Calculated properties

Calculations on Nb substituting for Se in MgSeO4 [I-4] (1 in 8) with optB88-vdW yield a computed widest gap in the density of states around E_F of 3.814 eV and a computed energy gap between occupied and unoccupied states of 0.000 eV.

With GAM, we obtain for tetragonal Y2PdGa [#123] a density of states within about 0.4 eV of the Fermi energy of 0.666 states/eV per atom.

Calculations on a free-standing 2D crystal of hexagonal AsSeCl [#186] (3-layer slab) with LDA yield a cleaving energy of 0.31 J m-2.

Calculations on tetragonal Mg4FeRh5(101) surface [#123] (t_film = 12.0 Å) with r²SCAN yield an average nearest-neighbour interatomic distance of 2.594 Å, a vertical distance between the film's topmost and bottommost nuclei of 11.27 Å and a shortest interatomic distance of 2.424 Å.

With MS-B86bl, we obtain for V2SeS [Pmc21] (remark: doubtful: it includes the strain energy of another functional's geometry) a formation enthalpy of -0.66 eV/atom.

With GGA-PBEsol, we obtain for cubic Te(111) surface [#221] (t_film = 10.9 Å) (remark: doubtful: the cells may differ in a second way, such as a distortion that only some of them made, so their differences needn't come from the stated change) a surface energy per unit area of 0.34 J m-2.

With SOGGA11, we obtain for a neutral Sr-site vacancy (4-fold site) in orthorhombic Sr5Cu3 [#69] (supercell of 32 atoms) a density of states within about 0.4 eV of the Fermi energy of 0.756 states/eV per atom.

With r²SCAN, we obtain for Nb substituting for V in Mg3V2O8 [Cmce] (1 in 4) a ΔE_sub of -0.75 eV.

Calculations on a neutral Hf-site vacancy in a sheet of HfSeHBr (supercell of 36 atoms) with r²SCAN (remark: doubtful) yield an ionisation energy of 6.57 eV.

Calculations on the (100) surface of Pb5SSe3Te [I4mm] (8.7 Å film) with HSE yield an average nearest-neighbour interatomic distance of 2.849 Å, a vertical distance between the film's topmost and bottommost nuclei of 8.177 Å and a shortest interatomic distance of 2.714 Å.

Calculations on the (010) surface of CsPdTe [C2/m] (9.1 Å film) with r²SCAN yield an ionisation energy of 4.28 eV.

With r²SCAN, we obtain for a (010)-oriented slab of Ge9C (thickness ≈ 8 Å, Sn substituted for the outermost Ge) (remark: doubtful: this method may have relaxed the cell to another structure than the given one) an ionisation energy of 4.64 eV.

With r2SCAN+rVV10, we obtain for a neutral Sr vacancy in SrCuCrS3 [P21/m] (24-atom cell) (remark: doubtful: the moment doesn't fit the electron count, so bands are partly filled on this k-mesh) a total magnetization of the cell of 10.67 Bohr magnetons and a largest local magnetic moment (spin contribution) of 2.896 Bohr magnetons.

Calculations on a neutral P-on-Al antisite (site 2 of 2) in Ga6Al2P5Sb3 [R3m] (48-atom cell) with optB88-vdW yield a computed energy gap between occupied and unoccupied states of 0.000 eV.

With r2SCAN+D3(BJ), we obtain for ZrW2MoS8 [Pmm2] a reflectance R at λ = 589 nm of 32.96 %, an index of refraction n for 589 nm light of 3.557, an index of refraction n for 193 nm light of 2.280 and an absorption index k at 193 nm of 2.219.

Calculations on a Ge-on-Ga substitution (5-fold site) in orthorhombic SrAu2Ga2 [#67] (1 of 12 replaced) with GAM (remark: doubtful: it includes the strain energy of another functional's geometry) yield a ΔE_sub of 0.22 eV.

Calculations on tetragonal Cs2TlCl5(100) surface [#107] (t_film = 19.3 Å) with r²SCAN yield a surface energy per unit area of 0.11 J m-2.

Calculations on CdGeN2 [Pna21] with GGA-PBEsol yield a formation enthalpy of -0.07 eV/atom.

With HSE, we obtain for a neutral Te-site vacancy (site 1 of 4) in orthorhombic In4GaTe4Se [#44] (30-atom cell, μ_i = μ_i(pure element)) (remark: doubtful: it includes the strain energy of another functional's geometry) an E_f of 1.31 eV.

Calculations on neutral interstitial Cs in orthorhombic Cs4AuBr3 [#65] (supercell of 32 atoms) with GGA-PBEsol yield a total magnetization of the cell of 0.999 Bohr magnetons and a largest local magnetic moment (spin contribution) of 0.044 Bohr magnetons.

With GGA-PBEsol, we obtain for tetragonal BaPtGa(100) surface [#129] (t_film = 9.3 Å) a surface energy per unit area of 0.70 J m-2.

Calculations on Ba2Au3 [R-3m] with GGA-PBEsol yield a density of states within about 0.4 eV of the Fermi energy of 0.481 states/eV per atom.

Calculations on rhombohedral RbTlS [#160] with HSE yield a computed widest gap in the density of states around E_F of 2.117 eV and a computed energy gap between occupied and unoccupied states of 2.117 eV.

Calculations on the (100) surface of CuTa2O6 [P-1] (10.9 Å film) with HSE (remark: not the ground state) yield a largest local magnetic moment (spin contribution) of 0.775 Bohr magnetons.